Simulation summary

Q: What does r²SCAN give for TiFe6Ga (P4/mmm)?
A: The volume-specific absorption cross-section σ_abs/V of a small sphere in H₂O (400–700 nm) is 13 μm²/μm³ and the volume-specific absorption cross-section σ_abs/V of a small sphere in H₂O (700–1350 nm) is 4.0 μm²/μm³.

Q: What does r²SCAN give for ErAgW2O8 (C2/m)?
A: The energy spacing of the two uppermost valence bands is 0.08 eV.

Q: What does r²SCAN give for Mg5Ta3N8 (R-3m)?
A: The mean atoms-in-molecules (AIM) charge on Mg is 1.72 e, the mean atoms-in-molecules (AIM) charge on Ta is 2.48 e and the mean atoms-in-molecules (AIM) charge on N is -2.01 e.

Task: estimate the r²SCAN result for Cr4GaC2S (P-6m2).
Answer: per-atom electron population of the occupied C(2p) states 3.4, normalized first moment of the occupied C 2p projected density of states about EF -4.38 eV, per-atom electron population of the occupied S(3p) states 4.6 and normalized first moment of the occupied S 3p projected density of states about EF -5.22 eV

Task: estimate the r²SCAN result for CoRuAlSi (Pmmm) (remark: metallic, and in good metals electrons carry most of the heat).
Answer: B/G 1.73, speed of longitudinal sound waves 7.42 km/s, transverse sound velocity 4.24 km/s, average speed of sound 4.72 km/s, Debye characteristic temperature 617 K and minimal lattice thermal conductivity (k_min) 1.7 W m⁻¹ K⁻¹

Q: What does r²SCAN give for RuO2F (Pnna)?
A: The energy above the ground-state hull is 67 meV per atom, the cohesive energy (E_coh) is 4.46 eV per atom and the volumetric mass density is 4.74 g/cm³.

Q: What does r²SCAN give for NaBi3V2O10 (P1)?
A: The per-atom electron population of the occupied Bi(6s) states is 1.7, the mean energy of the filled bismuth 6s states measured from the valence band edge is -8.02 eV, the per-atom electron population of the occupied Bi(6p) states is 1.3, the mean energy of the filled bismuth 6p states measured from the valence band edge is -3.64 eV, the per-atom electron population of the occupied V(3d) states is 3.0 and the mean energy of the filled vanadium 3d states measured from the valence band edge is -3.40 eV.

Q: What does r2SCAN+rVV10 give for Na2BaNpBr8 (P2/m)?
A: The hole mass mh at 9 degrees from [101] is 0.51 m₀ and the hole mass mh at 7 degrees from [10−1] is 6.8 m₀.

Q: What does r²SCAN give for LaRuZn4 (Pmma)?
A: The D(EF) is 0.45 per eV per atom.

Q: What does r²SCAN give for Ba3Cu2O5 (Immm)?
A: The spacing between the uppermost valence band and the next one of like spin is 0.00 eV.

Q: What does HSE give for K3Sm2ErSe6 (C2/m) (remark: 4f levels left out)?
A: The calculated min. direct gap is 3.17 eV.

Task: estimate the r2SCAN+U shifted to the HSE06 gap result for h-indium manganite (P63cm).
Answer: calculated absorption threshold measured from the band-gap energy 0.03 eV, direct-transition absorption onset at α = 10 × 10⁴ cm⁻¹ 3.93 eV, direct absorption coefficient at 589 nm 0.00 per μm and ideal solar conversion efficiency of a 0.5 micron thick PV cell without phonon-assisted absorption 12.5 %